formula	symmetry	case	method	remark	result
tetragonal Pd<sub>9</sub>WMg<sub>2</sub>	#123	-	HISS	-	density of states within about 0.4 eV of the Fermi energy 0.312 states/eV per atom
δ-Ni<sub>2</sub>Al<sub>3</sub>	#164	Mo<sub>Al</sub> center (6-fold site), 1 in 18	SevenNet-l3i5 (machine-learned potential)	-	substitution energy 2.0 eV
tetragonal Au<sub>4</sub>Pd<sub>2</sub>Ca	#139	Cd<sub>Au</sub> center, 1 in 16	r2SCAN+SOC	-	density of states within about 0.4 eV of the Fermi energy 0.327 states/eV per atom
hexagonal GaCuTi<sub>4</sub>N<sub>2</sub>	#187	Co<sub>Cu</sub> center, 1 in 4	DFT-PBEsol	-	substitution energy 0.0 eV
monoclinic AuCsSe<sub>2</sub>S	#15	(001) surface, 7.0 Å film	DFT-HSE06	-	E<sub>surf</sub> 0.1 J m-2
orthorhombic Ru<sub>5</sub>La<sub>2</sub>Si<sub>4</sub>	#69	-	DFT (LDA)	-	density of states within about 0.4 eV of the Fermi energy 0.365 states/eV per atom
antiferroelectric sodium cyanide	-	(001) surface, 19.4 Å film	DFT-r2SCAN	-	valence band maximum below the vacuum level 7.4 eV
monoclinic ZnSn<sub>3</sub>Mg<sub>2</sub>O<sub>6</sub>	#6	neutral V<sub>Mg</sub> center (site 1 of 2), 24-atom cell, from the pure elements	rev-vdW-DF2	doubtful	formation enthalpy 6.0 eV
hexagonal Co<sub>7</sub>Ru<sub>5</sub>	#187	Fe<sub>Co</sub> center (site 2 of 4), 14.3% Fe	DFT-r2SCAN	-	density of states within about 0.4 eV of the Fermi energy 0.966 states/eV per atom; electron spin polarization in an energy window around E<sub>F</sub> -26.55 %; total magnetic moment per cell 13.28 μ_B; maximum atom-resolved spin moment 3.008 μ_B
tetragonal Hg<sub>3</sub>BeTe<sub>4</sub>	#121	-	TASK	-	calculated lowest direct bandgap 0.722 eV
tetragonal ordered Ta<sub>0.5</sub>Nb<sub>0.5</sub>W<sub>3</sub>	#123	neutral V<sub>Nb</sub> center, 32-atom cell	r2SCAN+SOC	-	density of states within about 0.4 eV of the Fermi energy 0.483 states/eV per atom
rhombohedral Sn<sub>3</sub>P<sub>4</sub>	#166	(11-20) surface, 8.2 Å film	PET-MAD-S 1.6 (machine-learned potential)	-	E<sub>surf</sub> 0.5 J m-2
cubic Al<sub>12</sub>NbTi<sub>3</sub>	#229	-	vdW-DF	doubtful: it includes the strain energy of another functional's geometry	excess enthalpy over a mechanical mixture of Pm-3m TiAl<sub>3</sub> and Pm-3m NbAl<sub>3</sub> -0.997 meV atom⁻¹
cubic Mo<sub>15</sub>Nb	#221	neutral B<sub>i</sub> center, 32-atom cell, Nb-rich	DFT-r2SCAN	-	formation enthalpy 1.8 eV
rhombohedral Pd<sub>3</sub>RhAs<sub>8</sub>	#148	-	DFT-PBEsol	-	formation enthalpy -0.4 eV per atom
orthorhombic Au<sub>3</sub>Ba<sub>6</sub>AsP<sub>2</sub>	#71	-	DFT-r2SCAN	-	formation enthalpy -1.1 eV per atom